- NaAcPo2 (R-3m), (11-20) facet, film thickness 9.6 Å: DFT (PBEsol) conduction band minimum below the vacuum level 3.04 eV
- YMn7O12 (Im-3): DFT (PBEsol) (remark: not the ground state) average DOS within approximately ±0.4 eV of the Fermi level 0.518 states/eV per atom, DOS spin polarization near EF -28.61 %, largest local magnetic moment (spin contribution) 3.397 Bohr magnetons
- Pd3CuZn (Cmcm), (001) facet, film thickness 4.0 Å: DFT (PBEsol) work function 5.14 eV
- BeHgZn3Te5 (Imm2), (100) surface, 4.3 Å film: r2SCAN meta-GGA E_surf 0.23 J/m2
- FrCdCl3 (P63/mmc), Se replacing Cl, substituted fraction x = 1/18: r2SCAN meta-GGA substitutional energy 2.74 eV
- La4Ga2Al (R-3m), (10-11) facet, film thickness 8.8 Å: r2SCAN+D3(BJ) average DOS within approximately ±0.2 eV of the Fermi level 0.697 states/eV per atom
- BaAgZn2 (R3m), (11-20) surface, 6.7 Å film: DFT-LDA work function 2.65 eV
- Ti4NiAgAl6 (Imm2), neutral missing Al atom (site 2 of 6), calculated in a cell of 24 atoms: optB86b-vdW average DOS within approximately ±0.4 eV of the Fermi level 0.812 states/eV per atom, DOS spin polarization near EF -1.93 %, total spin magnetic moment of the cell 1.471 Bohr magnetons, largest local magnetic moment (spin contribution) 0.240 Bohr magnetons
- CaPb2Te3 (Immm), (010) facet, film thickness 16.0 Å: DFT (PBEsol) ionization potential 4.50 eV
- LiUN2 (I41/amd), (001) facet, film thickness 11.0 Å: PBEsol+SOC work function 2.00 eV
- Ba2AuO4 (I4/mmm), (001) facet, film thickness 19.3 Å: MACE-MPA-0 (machine-learned potential) E_surf 0.47 J/m2
- Sc4Mn4PbSi3 (I4mm): HSE06 hybrid DFT net magnetization 1.29 Bohr magnetons per atom
- Zn5S2SeTe2 (R3m), neutral Te vacancy (site 2 of 2), 40-atom cell: DD-r2SCANH calculated maximum gap around the Fermi energy 1.692 eV, calculated energy gap between occupied and unoccupied states 1.692 eV
- YSeF (P4/nmm), (101) facet, film thickness 10.1 Å: r2SCAN+D3(BJ)-ATM E_surf 1.02 J/m2
- Sr4SiGeO8 (F222): optPBE-vdW (remark: doubtful: it includes the strain energy of another functional's geometry) mixing energy relative to Sr2GeO4 and Sr2SiO4 in the Fddd structure 3.700 meV/atom
- Nb5Mn4Ru (P4/mmm), (110) facet, film thickness 8.6 Å: HSE06 hybrid DFT calculated band gap 0.00 eV